aqueous cleavage of the Si-O bond of Si-OH at a bridgehead of the cage Si(OSiH2O)3SiH (a cluster model of SiO2) by water (helped by H3PO4), extra explicit waters: 3, etchant: 1 M, mechanism: associative
functional: ωB97M-V/SMD//B3LYP-D4
remark: this method missed its lab check
contribution of the gas-phase electronic energy to Δ‡G at T = 25 °C: -30.5 kJ mol⁻¹
continuum solvation contribution to the Gibbs energy of activation at 25 °C: 44.7 kJ mol⁻¹
zero-point correction to the Gibbs free energy barrier at 25 °C: 0.0 kJ mol⁻¹
thermal enthalpy part of the Gibbs energy barrier at 25 °C: -4.1 kJ mol⁻¹
entropic contribution (−TΔS‡) to the Gibbs free energy of activation at 25 °C: 69.4 kJ mol⁻¹

5-layer stack of InSe in AbbA CaaC BccB CaaC AbbA stacking, site order: bottom to top, uppercase = anion
functional: rev-vdW-DF2
remark: not checked against measurements
mean on-site electrostatic potential of layer 2 with respect to that of layer 1 (layers labeled from the bottom): 30.2 mV
mean on-site electrostatic potential of layer 3 with respect to that of layer 2 (layers labeled from the bottom): 12.6 mV
mean on-site electrostatic potential of layer 4 with respect to that of layer 3 (layers labeled from the bottom): -12.6 mV
mean on-site electrostatic potential of layer 5 with respect to that of layer 4 (layers labeled from the bottom): -30.3 mV

amorphous InGaZnO$_{4}$ surface with 6.9 OH groups per nm², band of the O-H stretch of OH bonded to Ga (one mode per cell) at the reacting site before the step O-H* + AlMe3 → O-AlMe2* + CH4, 1.2 nm² per periodic cell
functional: PBEsol
remark: such values missed their lab check in r2SCAN+rVV10; one small patch, and a learned potential made the glass
harm. freq.: 3717 1/cm

lutetium-doped HfO$_{2}$ in the polar Pca2_1 phase, Lu on 6.25% of cation sites with compensating V_O on 1.56% of O sites, Hf$_{30}$Lu$_{2}$O$_{63}$ SQS supercell, one configuration, matched to the polar phase's (111) plane at 0% biaxial strain, own lowest-energy orientation
functional: r²SCAN+rVV10
remark: not checked against measurements
film energy relative to the polar orthorhombic phase (Pca2_1) film: 0.0 meV per formula unit

one Li atom on free-standing monolayer 1H-MoS2 with one S vacancy in the upper face, at 6% biaxial tension, where it lands from above, in a periodic sheet of 80 atoms
functional: r²SCAN+rVV10
E$_{HOMO}$ − E$_{vac}$ (atom side): -5.44 eV
ε$_{LUMO}$ relative to E$_{vac}$ on the atom's side: -4.97 eV

extra Ga atom at an interstitial site near the amorphous HfO$_{2}$/amorphous InGaZn$_{4}$O$_{7}$ interface, depth of 0.1 Å in amorphous HfO$_{2}$ from interface 2, 5 O neighbor(s) in charge state +3, 5 O neighbor(s) in charge state +1
functional: HSE06
remark: one site in one model; this method missed its lab check
defect effective U parameter centered on charge state +2: -2.01 eV

bare Si(111) reconstructed 2×2 with adatoms and rest atoms, Cl atom (bonded to Si of the surface) of reacted ZrCl4 (split into Cl3Zr (on Si) and Cl (on Si)), adsorbate coverage of 0.65 per nm²
functional: r²SCAN on r²SCAN+rVV10 geometries
remark: the real surface's full reconstruction is left out; other products may be lower
atoms-in-molecules (AIM) charge on Cl in the ground state: -0.76 e
final-state Bader charge of Cl, including the core-hole charge: -0.04 e
core-hole-induced increase in the adsorbate's Bader electron count (overestimates CT): 0.22

Mo in Im-3m, cleavage through a sheet of Ta on Mo sites in the (100) plane, 2.52 Ta per nm² or 1 per 4 primitive cells of the plane, neutral cell, cut between atomic planes 1.58 Å apart
functional: r²SCAN+rVV10 on r²SCAN geometries
remark: not checked against measurements; may be of another magnetic state; r2SCAN probably overstates the clean faces' magnetism
relaxed cleavage energy (sum over both faces): 7.60 J/m²

silicon dangling bond with two Si neighbors and one O neighbor, near the interface between Si(001) and HfSiO$_{4}$, 0.6 Å into the Si from interface 2, the lower (001) face of Si against HfSiO4, total charge 0, reaction: Si• + HCl → Si-Cl + H
functional: HISS
remark: one path at one site in one model; an end point may not be fully relaxed; not checked against measurements
total-energy change from separated reactants to separated products: 0.80 eV

surface reaction HCOOH(ads) → COOH(ads) + H(ads) on Ir(111) precovered with 1.9 ethylcyclopentadienyl groups per nm², slab cell with a surface area of 1.61 nm²
functional: harmonic transition-state theory on RPBE//rev-vdW-DF2
remark: any barrier to entering the layer is left out
decadic logarithm of the reactive sticking coefficient at 300 °C in the absence of blocking by the layer: -12.8

La dopant on the Hf site at the 180° (010) domain wall in orthorhombic Pca2_1 HfO$_{2}$, with the tetragonal pattern reversed and the polar layers in register, which is locally Pbca, at +1% biaxial strain across the polar axis, charge -1, defect at (0, 0, 0) of the non-polar parent's cell, one defect per 53 Å² of wall, wall moving with oxygen crossing the cation plane
functional: r²SCAN+rVV10
remark: not checked against measurements; uncorrected for its images' field, which can attract the wall
domain-wall step barrier through the defect, easier direction: 0.834 eV
barrier to the wall stepping through the defect in the less favourable direction: 0.916 eV
overall energy barrier for the domain wall to pass the defect, easier direction: 0.965 eV
overall activation energy for the domain wall to cross the defect, harder direction: 1.055 eV

RhAl (CsCl prototype), Σ3 (111)[1$\bar{1}$0] symmetric tilt grain boundary, Ge on Rh site, one solute per 0.61 nm² of boundary area
functional: RPBE
remark: not checked against measurements; the fracture surfaces are metastable
free-surface minus interface segregation energy per solute atom (Rice-Wang, negative = embrittling), with the most stable site on either fracture surface: -1.48 eV

Rh in Fm$\bar{3}$m, cubic, under [110] uniaxial compressive stress
functional: r2SCAN
transverse strain ε_[001] under an applied compressive strain of 0.8%: 0.3 %
transverse strain ε_[001] under an applied compressive strain of 2%: 0.8 %
transverse strain ε_[001] under an applied compressive strain of 4%: 1.6 %
transverse strain ε_[001] under an applied compressive strain of 6%: 2.6 %
transverse strain ε_[001] under an applied compressive strain of 8%: 3.6 %
transverse strain ε_[001] under an applied compressive strain of 10%: 4.9 %

initially bare NbN(100) after substitution of 10.3 N per nm², each by 3 F, 0.78 nm² slab cell
functional: r²SCAN+rVV10
remark: a rebuilt layer, which a real surface needn't reach; the slab may be too thin
Q$_{Bader}$ (mean, before modification) of surface Nb that ends up bonded to 1 added F: 1.86 e
avg. Bader partial charge, surface Nb carrying 1 added F, after modification: 2.03 e
⟨d(Nb–N)⟩ of the intact back bonds before modification for surface Nb bonded to 1 of the added F atoms: 2.203 Å
mean bond distance from surface Nb carrying 1 added F to its back-bonded N neighbours, intact bonds, after modification: 2.193 Å

the reaction SiBr2I2* → SiBr2I* + I* on Si-terminated ZrSi2(021) (axes c < a < b)
functional: harmonic transition-state theory on RPBE//rev-vdW-DF2
remark: the reactant is unbound in this method, so this means little
log₁₀ of the forward rate constant k$_{f}$ (s⁻¹) at 200 °C: 12.0
log₁₀ of the forward rate constant k$_{f}$ (s⁻¹) at 300 °C: 12.0
log₁₀ of the forward rate constant k$_{f}$ (s⁻¹) at 400 °C: 12.1

bare Ta(110) surface, C atom (bonded to 3 H and C; one of 2 alike) of intact adsorbed iPrOH, adsorbate coverage of 0.81 per nm²
functional: r²SCAN+rVV10
remark: at best metastable, as a reacted form is lower
C–H bond length: 1.09 Å
C–C bond length: 1.51 Å
height relative to the topmost heavy atom of the surface before adsorption: 3.9 Å

aqueous Al(OH)F(H$_{2}$O)-NHAl(OH)$_{2}$(H$_{2}$O) + H$_{3}$PO$_{4}$ reaction (Al–N cleavage, AlN cluster model), explicit solvation by 3 further H2O, 1 mol dm⁻³ etchant, mechanism in which the metal first coordinates the new ligand
functional: r²SCAN-D4/SMD//B3LYP-D4
remark: this method missed its lab check; no saddle was found, so a constrained structure stands in for it; includes the metal's uptake of water; the metal may hold too few waters; forms with a further bridge, which can be much lower, were left out
ΔG(isolated reactants → transition state 2) for cleavage of the Al–N bond at 25 °C: -19.4 kJ mol⁻¹

amorphous In-Ga-Zn oxide (In:Ga:Zn = 3:2:1), In atom (bonded to 4 O; to 5 O without the defect; 2.23 Å from the defect) at an O vacancy (charge 0; the missing O was bonded to 1 In, 1 Ga and 1 Zn; nearest metals Zn at 1.6 Å, Ga at 1.6 Å, In at 2.2 Å, Ga at 3.2 Å and Ga at 3.7 Å)
functional: r2SCAN
remark: such values missed their lab check, which had only other elements; a learned potential made the glass
QCC C_Q for In-115: -194 MHz
η (EFG): 0.54

Cl loss from SiH$_{3}$Cl* to give SiH$_{3}$* and Cl* on the Si-terminated (112) facet of tetragonal-phase MoSi$_{2}$ already carrying 6.5 Br adatoms per nm², slab cell with a surface area of 1.24 nm²
functional: harmonic transition-state theory on RPBE//rev-vdW-DF2
remark: the surface itself rearranges; the layer has a lower arrangement that the search missed; the barrier may be too high, as the path starts above the reactants' lowest state; the layer rearranges into a higher form than its reference, and a lower one may exist; the reactant is unbound in this method, so this means little
log₁₀ of the forward rate constant k$_{f}$ (s⁻¹) at 200 °C: -17.2
log₁₀ of the forward rate constant k$_{f}$ (s⁻¹) at 300 °C: -12.1
log₁₀ of the forward rate constant k$_{f}$ (s⁻¹) at 400 °C: -8.6

amorphous indium-gallium oxide (3:1 In:Ga), In atom (neighbours O at 2.08, 2.13, 2.17, 2.19, 2.42 and 2.44 Å; nearest metal In at 3.27 Å; 2.18 Å from the defect) at an O vacancy (charge +2; the missing O was bonded to 4 In; nearest metals In at 2.1 Å, In at 2.2 Å, In at 2.4 Å, In at 2.6 Å and In at 3.5 Å)
functional: HSE06 ΔSCF on r²SCAN geometries
remark: not checked against measurements; a learned potential made the glass; the structure isn't a minimum in HSE06; without the cell's charged background, about 0.2 eV higher per unit of positive charge
indium 3d core-level binding energy minus its mean value in the film without defects: 0.36 eV

extra O atom at an interstitial site near the amorphous HfO$_{2}$/amorphous Al$_{2}$O$_{3}$ interface, a-Al$_{2}$O$_{3}$, 5.5 Å from interface 1, bonding 1 Al + 1 O (charge +1) / 3 Al (charge -2), E$_{F}$ = E$_{v}$ of a-HfO$_{2}$, vs. the O$_{2}$ molecule
functional: HSE06
remark: one site in one model; not checked against measurements
E^f (q = +1): 0.36 eV
E^f (q = 0): 1.42 eV
E^f (q = -1): 3.20 eV

one In atom on free-standing single-layer h-BN with one missing B atom, under 6% biaxial tensile strain
functional: HSE06+rVV10 on r²SCAN+rVV10 geometries
remark: not checked against measurements; leaving the opening costs more; this method shows no barrier at that structure
energy barrier for passing through the monolayer from the landing site: -0.01 eV

surface reaction SiH$_{3}$CH$_{3}$(ads) → SiH$_{2}$CH$_{3}$(ads) + H(ads) on Co/Si-terminated CoSi(100) initially covered with 8.5 Cl adatoms per nm², slab cell with a surface area of 1.17 nm²
functional: r²SCAN+rVV10//rev-vdW-DF2
remark: the same calculation in rev-vdW-DF2 missed its lab check on clean surfaces' barriers; the surface itself rearranges; the layer rearranges into a higher form than its reference, and a lower one may exist; the energy of spin polarization is rev-vdW-DF2's; the slab's lower magnetic state isn't used
activation energy of the reverse reaction from the separately adsorbed products: 0.84 eV

quartz-type GeO$_{2}$, yttrium atom occupying a germanium lattice site (Y$_\text{Ge}$), net magnetization 2 μB (q = +1), 1 μB (q = 0)
functional: HISS
remark: it has rearranged away from the named sites; the same atoms are lower as another defect; the spin is unsure; such values missed their lab check
vertical transition energy for radiative electron capture, initial charge state +1: 3.05 eV
E$_{opt}$ (vertical), electron photoionization to the conduction band from charge 0: 6.59 eV
E$_{em}$^vert (h⁺ capture, initial q = 0): 0.32 eV
vertical hole photoionization energy of the defect in charge state +1: 3.86 eV